Simulation summary

Task: estimate the r2SCAN meta-GGA result for the La2Rh2In(201) surface (space group P4/mbm) (outermost layer Rh, subsurface La).
Answer: mean in-plane tensile surface stress 0.9 N/m

Q: What does r2SCAN meta-GGA give for the cubic Laves phase NaAu2(110) surface (outermost layer a half layer of Au, subsurface NaAu)?
A: The mean in-plane tensile surface stress is 0.4 N/m.

Task: estimate the r2SCAN+rVV10 result for the SnO(120) surface (space group Pmn2_1) (outermost layer O, subsurface Sn).
Answer: mean in-plane tensile surface stress 0.2 N/m

Q: What does r2SCAN+rVV10 give for the Y6RuI10(011) surface (space group P-1) (outermost layer I, subsurface I, I, Y, Y and Y)?
A: The mean in-plane tensile surface stress is 0.0 N/m.

Q: What does r2SCAN meta-GGA give for the LaPdCd2(100) surface (space group Cmcm) (outermost layer LaPdCd2, subsurface LaPdCd2)?
A: The mean in-plane tensile surface stress is 0.8 N/m.

Q: What does r2SCAN meta-GGA give for the (010) surface of Li2ZnSnSe4 (space group Pc) (ending in LiZnSe2 over LiSnSe2)?
A: The mean in-plane tensile surface stress is 0.2 N/m.

Task: estimate the r2SCAN+rVV10 result for the Eu3Bi2S4F4(001) surface (space group I4/mmm) (outermost layer BiS, subsurface S).
Answer: mean in-plane tensile surface stress 0.0 N/m

Q: What does r2SCAN meta-GGA give for the Sc3CoIn2(100) surface (space group P4/mmm) (outermost layer a half layer of Sc, subsurface CoIn2)?
A: The mean in-plane tensile surface stress is 1.2 N/m.

Q: What does r2SCAN meta-GGA give for the NaCl-type DyP(110) surface (outermost layer DyP, subsurface DyP)?
A: The mean in-plane tensile surface stress is 0.9 N/m.

Task: estimate the r2SCAN meta-GGA result for the Tb2BiO2(103) surface (space group I4/mmm) (outermost layer O, subsurface Tb2Bi).
Answer: mean in-plane tensile surface stress 1.8 N/m

Task: estimate the r2SCAN meta-GGA result for the TmBe13(110) surface (space group Fm-3c) (outermost layer Be, subsurface 2 Be).
Answer: mean in-plane tensile surface stress 0.6 N/m

Task: estimate the r2SCAN meta-GGA result for the UOSe(113) surface (space group P4/nmm) (outermost layer Se, subsurface U).
Answer: mean in-plane tensile surface stress 0.3 N/m

Q: What does r2SCAN meta-GGA give for the cubic perovskite BaMoO3(110) surface (space group Pm-3m) (outermost layer a half layer of O, subsurface BaMoO)?
A: The mean in-plane tensile surface stress is 0.6 N/m.

Task: estimate the r2SCAN meta-GGA result for the (211) surface of Co2B (space group I4/mcm) (ending in B over Co).
Answer: mean in-plane tensile surface stress 2.7 N/m

Q: What does r2SCAN meta-GGA give for the Ni2CuZn3(100) surface (space group P4/mmm) (outermost layer a half layer of Ni2Cu, subsurface 3 Zn)?
A: The mean in-plane tensile surface stress is 2.1 N/m.

Q: What does r2SCAN meta-GGA give for the Nb5Se4(100) surface (space group I4/m) (outermost layer Se, subsurface Nb)?
A: The mean in-plane tensile surface stress is 0.4 N/m.

Task: estimate the r2SCAN meta-GGA result for the GdTl(101) surface (space group P4/mmm) (outermost layer GdTl, subsurface GdTl).
Answer: mean in-plane tensile surface stress 1.0 N/m

Task: estimate the r2SCAN meta-GGA result for the Ag2RuF8(100) surface (space group C2/m) (outermost layer F, subsurface Ag).
Answer: mean in-plane tensile surface stress 0.6 N/m

Q: What does r2SCAN meta-GGA give for the (111) surface of L12 Pt3Zn (space group Pm-3m) (ending in Pt3Zn over Pt3Zn)?
A: The mean in-plane tensile surface stress is 3.1 N/m.

Task: estimate the r2SCAN+rVV10 result for the Ge4Te3S(010) surface (space group P2/c) (outermost layer Te, subsurface Te and 2 Ge).
Answer: mean in-plane tensile surface stress 0.5 N/m

Q: What does r2SCAN meta-GGA give for the Rh2WO6(110) surface (space group P4_2/mnm) (outermost layer O (out of 3 O), subsurface 2 O (out of 3 O) and Rh4W2O6)?
A: The mean in-plane tensile surface stress is 1.0 N/m.

Task: estimate the r2SCAN+rVV10 result for the (010) surface of In2Te2Se (space group Cc) (ending in TeSe over In).
Answer: mean in-plane tensile surface stress 0.0 N/m

Q: What does r2SCAN meta-GGA give for the SrCaGe2(010) surface (space group Pmc2_1) (outermost layer SrGe, subsurface CaGe)?
A: The mean in-plane tensile surface stress is 0.4 N/m.

Task: estimate the r2SCAN meta-GGA result for the LaSn2(010) surface (space group Cmmm) (outermost layer Sn, subsurface La).
Answer: mean in-plane tensile surface stress -1.7 N/m